Simulation summary

Task: estimate the hybrid DFT (HSE06) result for LiAsSe [P21/m].
Answer: computed band gap 0.0 eV